{"formula": "SnSSe", "sg": "P3m1, No. 156", "case": "-2.4% biaxial strain in the (0001) plane", "xc": "r2SCAN+D3(BJ)", "E_strain [meV/atom]": 14.03, "average of the two in-plane principal stresses (tension taken as positive) [GPa]": -3.913}
{"formula": "rocksalt vanadium monocarbide", "sg": "Fm-3m, No. 225", "xc": "DFT-LDA", "mean density of states in a window of roughly ±0.2 eV centred on EF [states/eV per atom]": 0.531, "mean Fermi speed [10⁵ m/s]": 4.871}
{"formula": "TiSiC2", "sg": "P3m1, No. 156", "case": "-0.75% biaxial strain in the (0001) plane", "xc": "DFT (PBEsol)", "out-of-plane strain normal to (0001) [%]": 1.027}
{"formula": "AlBN2", "sg": "P3m1", "xc": "DFT (PBE)", "calculated energy gap [eV]": 4.24}
{"formula": "Pb3CGe2", "sg": "P3m1, No. 156", "xc": "revPBE", "calculated energy gap [eV]": 0.00}
{"formula": "TaSn2S6", "sg": "P-3m1, No. 164", "case": "at 3 GPa", "xc": "DFT-LDA", "mean density of states in a window of roughly ±0.2 eV centred on EF [states/eV per atom]": 0.227}
{"formula": "ZrMoSiGe", "sg": "Pmmm", "case": "at 3 GPa", "xc": "r2SCAN meta-GGA", "distance from Mo to its farthest first-shell neighbor [Å]": 3.058, "relative change in volume ΔV/V0 [%]": -1.955}
{"formula": "MgPbBi2", "sg": "P4/mmm, No. 123", "case": "-1.2% biaxial strain in the (001) plane", "xc": "PET-OMAD-S (machine-learned potential)", "volume per atom [Å³ per atom]": 28.0}
{"formula": "ordered W0.5Mo0.5SSe", "sg": "P-6m2, No. 187", "xc": "optB86b-vdW", "formation energy per atom [eV/atom]": -0.79}
{"formula": "CoNi3Si4", "sg": "Pm, No. 6", "xc": "DFT (PBE)", "volume per atom [Å³ per atom]": 12.1}
{"formula": "ordered WTe0.5Se1.5", "case": "nanosheet", "xc": "PW91", "directionally averaged hole effective mass (harmonic mean) [m_e]": 0.468}
{"formula": "Mg4HfZrO8", "sg": "C2/m", "xc": "r2SCAN+rVV10", "conduction-band effective mass [m_e]": 1.19}